Simulation summary

r2SCAN meta-GGA run on Fe14GeW [Cmmm] finished: mean Bader charge (W) = 0.21 e, mean Bader charge (Fe) = 0.02 e, mean Bader charge (Ge) = -0.43 e
r2SCAN meta-GGA run on Mg13Ag2 [P-1] finished: resistivity times mean free path along worst axis = 14.7 ×10⁻¹⁶ Ω m²
r2SCAN+U run on Cl6KNa2Pu [R3] finished: electrons per atom (filled shells, K 3p) = 6.0, band centre from the valence band top (filled shells, K 3p) = -12.62 eV, electrons per atom (filled shells, Pu 6d) = 1.8, electrons per atom (filled shells, Pu 5f) = 5.2, band centre from the valence band top (filled shells, Pu 5f) = -0.54 eV, electrons per atom (filled shells, Cl 3p) = 5.6
r2SCAN+rVV10 run on La2Mg2Sb3 [C2/m] finished: magnetisation = 0.019 T, spin polarisation at Fermi level = -2 %
r2SCAN+rVV10 run on Ba2GaLaS5 [P-1] finished: field gradient Vzz (La) = 4.70 ×10²¹ V/m², field gradient's asymmetry (La) = 0.57, quadrupole coupling size (La) = 23.4 MHz, highest NQR line (La) = 4.85 MHz, field gradient Vzz (Ga) = -4.23 ×10²¹ V/m², field gradient's asymmetry (Ga) = 0.88
r2SCAN meta-GGA run on Ti2Mn4Ga3C3 [C2/c] finished: formation energy = -0.39 eV per atom
r2SCAN meta-GGA run on KAlTi2O6 [C2/c] finished: nearest neighbours (Al–O) = 1.75 Å, nearest neighbours (Ti–O) = 1.79 Å, nearest neighbours (K–O) = 2.71 Å
r2SCAN meta-GGA run on AsMnZr [P-62m] finished: largest spin moment within a sphere = 3.34 μB
r2SCAN meta-GGA run on Ba2AuZn3In4 [P-4m2] finished: states at the Fermi level per eV per atom of its element (Ba 5d) = 0.66, states at the Fermi level per eV per atom of its element (Au 5d) = 0.11, states at the Fermi level per eV per atom of its element (Zn 3d) = 0.010, states at the Fermi level per eV per atom of its element (In 5s) = 0.058, states at the Fermi level per eV per atom of its element (In 5p) = 0.59
r2SCAN+rVV10 run on Ag2HgSnSe2S2 [Fmm2] finished: shear modulus = 11.7 GPa, Young's modulus = 32.5 GPa, Poisson ratio = 0.40, density = 6.06 g/cm³, hydrostatic bulk modulus = 51.7 GPa, universal anisotropy index = 1.2
r2SCAN meta-GGA run on AgBa2Sn [Fm-3m] finished: elastic constant (C11) = 32.8 GPa, elastic constant (C12) = 26.1 GPa, elastic constant (C44) = 19.0 GPa
r2SCAN meta-GGA run on BaO8TaV2 [P1] finished: Neel temperature = 24 K, mean field temperature = 68 K, Curie Weiss temperature = -40 K
r2SCAN+rVV10 run on NaLiPuCl5 [C2/c] finished: electron density of states mass = 9.9 m_e, effective density of conduction states at 300 K = 7.8e+20 per cm³, distance to the next conduction band of its spin = 0.00 eV, distance to the conduction bottom of the other spin = 1.60 eV, hole density of states mass = 28 m_e, effective density of valence states at 300 K = 3.7e+21 per cm³
r2SCAN meta-GGA run on Ba2LaPt4Sn3 [P-4m2] finished: mean Bader charge (Ba) = 1.29 e, mean Bader charge (La) = 1.43 e, mean Bader charge (Pt) = -1.25 e, mean Bader charge (Sn) = 0.34 e
r2SCAN shifted to the HSE06 gap run on AlLaS3 [P21/c] finished: calculated onset above band gap = 0.38 eV, onset of direct absorption at 10 per μm = 3.69 eV, direct absorption at 589 nm = 0.00 per μm, efficiency of an ideal solar cell 0.5 μm thick by direct absorption = 6.1 %
r2SCAN meta-GGA run on Co5NiPt4 [Pmmm] finished: sizes of spin moments (with spin-orbit coupling, Co) = 2.14 μB, sizes of spin moments (with spin-orbit coupling, Ni) = 0.85 μB, sizes of spin moments (with spin-orbit coupling, Pt) = 0.39 μB, net spin moment (with spin-orbit coupling) = 12.33 μB per formula unit
r2SCAN meta-GGA run on Al6GaZn [P4/mmm] finished: nearest neighbours (Al–Al) = 2.80 Å, nearest neighbours (Zn–Al) = 2.80 Å, nearest neighbours (Ga–Al) = 2.82 Å
r2SCAN meta-GGA run on MoRhV2 [Cmcm] finished: colour CIELAB (L*) = 84, colour CIELAB (a*) = 1, colour CIELAB (b*) = 3, colour CIELAB (C*) = 3
r2SCAN meta-GGA run on Ga2Sn3Sr2 [Cmcm] finished: unscreened plasma energy of free electrons = 3.91 eV, least unscreened plasma energy over polarisations = 3.31 eV, lowest plasmon = 12.09 eV, plasmonic quality −ε1/ε2 at 633 nm = 0.14, sunlight absorbed by an opaque piece = 39 %, daylight through a 10 nm film = 24 %
r2SCAN meta-GGA run on SrPt2GaGe [P4/nmm] finished: electrons per atom (filled shells, Pt 5d) = 9.1, band centre from the Fermi level (filled shells, Pt 5d) = -3.65 eV, electrons per atom (filled shells, Ga 4s) = 1.3, band centre from the Fermi level (filled shells, Ga 4s) = -6.55 eV, electrons per atom (filled shells, Ga 4p) = 2.2, band centre from the Fermi level (filled shells, Ga 4p) = -3.38 eV
r2SCAN with spin–orbit coupling run on Br2SeSr2 [R-3m] finished: r2SCAN gap with the coupling = 3.75 eV
r2SCAN meta-GGA run on Al8In [I4/mmm] finished: shear modulus = 28.2 GPa, Young's modulus = 76.0 GPa, Poisson ratio = 0.35, density = 3.59 g/cm³, hydrostatic bulk modulus = 82.7 GPa, universal anisotropy index = 0.14
r2SCAN meta-GGA run on BaCaPdSr2 [P4/mmm] finished: interband ε2 (0.5 eV) = 39, interband ε2 (0.75 eV) = 29, interband ε2 (1 eV) = 21, interband ε2 (1.25 eV) = 18, interband ε2 (1.5 eV) = 13, interband ε2 (2 eV) = 7.8
r2SCAN meta-GGA run on InPr2Pt2 [P4/mbm] finished: electrons per atom (filled shells, In 5p) = 2.1, band centre from the Fermi level (filled shells, In 5p) = -2.22 eV
r2SCAN+rVV10 run on Eu2GeSe4 [P21] finished: bulk over shear modulus = 1.74, longitudinal sound speed = 3.26 km/s, transverse sound speed = 1.86 km/s, mean sound speed = 2.07 km/s, Debye temperature = 204 K, minimum lattice thermal conductivity = 0.43 W/(m K)
r2SCAN meta-GGA run on Pd3Pt [Cmmm] finished: states at the Fermi level per eV per atom of its element (Pd 4d) = 1.39, states at the Fermi level per eV per atom of its element (Pt 5d) = 1.37
r2SCAN meta-GGA run on Eu3H3O8V [P21/m] finished: electrons per atom (filled shells, Eu 5d) = 1.0, band centre from the Fermi level (filled shells, Eu 5d) = -4.44 eV, electrons per atom (filled shells, Eu 4f) = 6.4, band centre from the Fermi level (filled shells, Eu 4f) = -0.97 eV, electrons per atom (filled shells, V 3d) = 2.9, band centre from the Fermi level (filled shells, V 3d) = -5.35 eV
r2SCAN meta-GGA run on Sb2Sc [Pnma] finished: unscreened plasma energy of free electrons = 3.46 eV, least unscreened plasma energy over polarisations = 2.31 eV, lowest plasmon = 15.79 eV, sunlight absorbed by an opaque piece = 44 %, daylight through a 10 nm film = 15 %, width of hyperbolic range = 0.00 eV
r2SCAN meta-GGA run on CuFe5Ti6 [Immm] finished: plasma frequency = 4.08 eV, rms Fermi velocity = 3.41 ×10⁵ m/s, resistivity times mean free path = 11.9 ×10⁻¹⁶ Ω m², lowest plasma frequency = 3.80 eV, highest plasma frequency = 4.54 eV, resistivity times mean free path along best axis = 9.85 ×10⁻¹⁶ Ω m²
r2SCAN meta-GGA run on YZr8 [I4/mmm] finished: colour CIELAB (L*) = 79, colour CIELAB (a*) = 2, colour CIELAB (b*) = 2, colour CIELAB (C*) = 3
r2SCAN meta-GGA run on CuGa6Ir5 [P2/m] finished: absorption of a small sphere in water (400 to 700 nm) = 16 μm²/μm³, absorption of a small sphere in water (700 to 1350 nm) = 5.0 μm²/μm³
r2SCAN meta-GGA run on Cs2Mg2W3O12 [P213] finished: electrons per atom (filled shells, Cs 5p) = 6.0, band centre from the valence band top (filled shells, Cs 5p) = -6.05 eV, electrons per atom (filled shells, W 5d) = 3.2, band centre from the valence band top (filled shells, W 5d) = -3.28 eV, electrons per atom (filled shells, O 2p) = 4.9, band centre from the valence band top (filled shells, O 2p) = -1.76 eV